Relaxed structures from a DFT study of these cases:
- interstitial N in Os (P63/mmc)
- a neutral Os vacancy in Os (P63/mmc)
- N trapped at a vacancy in Os (P63/mmc)
- N migration by the interstitial mechanism in Os (P63/mmc)

They can include metastable forms, forms that only their symmetry keeps from distorting, and reference structures, such as a clean host or a free molecule. Many lattices were held, and may come from another functional. Learned potentials proposed many of the starting structures, and made any amorphous part.

A supercell (1 N and 96 Os atoms), relaxed in r2SCAN:
97
Lattice="10.96 0 0 -5.48 9.4916 0 0 0 12.9651" pbc="T T T"
Os -0.001 1.582 0.725
Os 2.743 1.579 1.06
Os 5.479 1.576 1.08
Os 8.215 1.579 1.06
Os -1.371 3.959 1.06
Os 1.368 3.959 1.06
Os 4.104 3.952 1.083
Os 6.853 3.952 1.083
Os -2.736 6.331 1.08
Os -0.001 6.323 1.082
Os 2.734 6.331 1.08
Os 5.479 6.333 1.083
Os -4.107 8.699 1.06
Os -1.376 8.703 1.082
Os 1.373 8.703 1.082
Os 4.104 8.699 1.06
N -0.002 1.582 2.593
Os 4.109 0.798 3.243
Os 6.848 0.798 3.243
Os 2.744 3.167 3.245
Os 5.479 3.163 3.24
Os 8.213 3.167 3.245
Os -1.378 5.534 3.243
Os 1.376 5.534 3.243
Os 4.108 5.537 3.24
Os 6.849 5.537 3.24
Os -2.747 7.905 3.243
Os -0.001 7.91 3.24
Os 2.745 7.905 3.243
Os 5.478 7.904 3.245
Os 1.508 0.711 3.368
Os 9.449 0.71 3.368
Os -0.001 3.325 3.369
Os -0.001 1.582 5.439
Os 2.764 1.595 5.432
Os 5.479 1.581 5.406
Os 8.194 1.595 5.432
Os -1.395 3.97 5.432
Os 1.392 3.97 5.432
Os 4.109 3.955 5.41
Os 6.848 3.955 5.41
Os -2.741 6.328 5.406
Os -0.001 6.337 5.41
Os 2.738 6.328 5.406
Os 5.479 6.327 5.41
Os -4.11 8.673 5.432
Os -1.363 8.696 5.41
Os 1.361 8.696 5.41
Os 4.107 8.673 5.432
Os 1.375 0.787 7.569
Os 4.115 0.787 7.566
Os 6.843 0.787 7.566
Os 9.582 0.787 7.57
Os -0.001 3.171 7.569
Os 2.745 3.167 7.572
Os 5.479 3.166 7.565
Os 8.212 3.168 7.572
Os -1.371 5.544 7.566
Os 1.368 5.544 7.566
Os 4.111 5.536 7.565
Os 6.847 5.536 7.565
Os -2.735 7.907 7.566
Os -0.001 7.91 7.57
Os 2.732 7.907 7.566
Os 5.479 7.902 7.572
Os -0.001 1.582 9.721
Os 2.752 1.587 9.713
Os 5.479 1.582 9.723
Os 8.205 1.587 9.713
Os -1.382 3.964 9.713
Os 1.38 3.964 9.713
Os 4.113 3.957 9.724
Os 6.845 3.957 9.724
Os -2.742 6.327 9.723
Os -0.001 6.331 9.732
Os 2.739 6.327 9.723
Os 5.479 6.323 9.724
Os -4.109 8.686 9.713
Os -1.369 8.699 9.732
Os 1.366 8.699 9.732
Os 4.106 8.686 9.713
Os 1.426 0.758 11.811
Os 9.531 0.758 11.811
Os -0.001 3.23 11.811
Os 4.108 0.793 11.882
Os 6.85 0.793 11.883
Os 2.746 3.168 11.873
Os 5.479 3.165 11.892
Os 8.212 3.168 11.873
Os -1.372 5.535 11.883
Os 1.37 5.535 11.883
Os 4.11 5.536 11.892
Os 6.847 5.536 11.892
Os -2.743 7.91 11.883
Os -0.001 7.91 11.894
Os 2.741 7.91 11.883
Os 5.479 7.901 11.873

A supercell (1 N and 95 Os atoms), relaxed in r2SCAN:
96
Lattice="10.96 0 0 -5.48 9.4916 0 0 0 12.9651" pbc="T T T"
N -0.001 1.585 0.057
Os 2.771 1.582 1.097
Os 5.48 1.575 1.08
Os 8.188 1.582 1.097
Os -1.387 3.982 1.097
Os 1.385 3.982 1.097
Os 4.11 3.955 1.086
Os 6.849 3.955 1.086
Os -2.735 6.331 1.08
Os -0.001 6.326 1.08
Os 2.734 6.331 1.081
Os 5.48 6.327 1.086
Os -4.095 8.673 1.097
Os -1.372 8.701 1.08
Os 1.371 8.701 1.08
Os 4.094 8.673 1.097
Os 1.35 0.802 3.244
Os 4.114 0.788 3.247
Os 6.845 0.788 3.247
Os 9.609 0.802 3.244
Os 0 3.141 3.244
Os 2.727 3.157 3.226
Os 5.479 3.164 3.248
Os 8.232 3.157 3.227
Os -1.37 5.542 3.247
Os 1.369 5.542 3.247
Os 4.11 5.536 3.248
Os 6.849 5.536 3.248
Os -2.735 7.907 3.247
Os 0 7.91 3.244
Os 2.735 7.907 3.247
Os 5.48 7.924 3.227
Os 0 1.582 5.387
Os 2.738 1.577 5.4
Os 5.48 1.583 5.406
Os 8.221 1.577 5.4
Os -1.366 3.956 5.399
Os 1.365 3.956 5.4
Os 4.108 3.954 5.397
Os 6.851 3.954 5.397
Os -2.741 6.327 5.406
Os 0 6.323 5.401
Os 2.741 6.327 5.406
Os 5.48 6.329 5.397
Os -4.107 8.704 5.4
Os -1.374 8.703 5.401
Os 1.373 8.703 5.401
Os 4.106 8.704 5.4
Os 2.738 3.163 7.541
Os 8.221 3.163 7.541
Os 5.48 7.911 7.541
Os 1.375 0.788 7.558
Os 4.107 0.791 7.565
Os 6.852 0.791 7.565
Os 9.584 0.788 7.558
Os 0 3.17 7.558
Os 5.479 3.167 7.564
Os -1.369 5.534 7.565
Os 1.368 5.534 7.565
Os 4.112 5.535 7.564
Os 6.847 5.535 7.564
Os -2.742 7.912 7.565
Os 0 7.91 7.561
Os 2.741 7.912 7.565
Os 0 1.582 9.69
Os 2.74 1.585 9.733
Os 5.479 1.583 9.721
Os 8.22 1.585 9.733
Os -1.373 3.953 9.732
Os 1.372 3.954 9.733
Os 4.106 3.953 9.722
Os 6.853 3.953 9.722
Os -2.741 6.327 9.721
Os 0 6.327 9.72
Os 2.74 6.327 9.721
Os 5.48 6.332 9.722
Os -4.113 8.699 9.733
Os -1.371 8.701 9.72
Os 1.37 8.701 9.72
Os 4.112 8.699 9.733
Os 1.399 0.774 11.882
Os 4.105 0.79 11.884
Os 6.854 0.79 11.884
Os 9.559 0.774 11.882
Os -0.001 3.2 11.881
Os 2.744 3.166 11.905
Os 5.479 3.167 11.882
Os 8.215 3.167 11.905
Os -1.368 5.534 11.884
Os 1.367 5.534 11.884
Os 4.112 5.535 11.882
Os 6.847 5.535 11.882
Os -2.741 7.914 11.884
Os 0 7.91 11.88
Os 2.741 7.914 11.884
Os 5.479 7.905 11.905
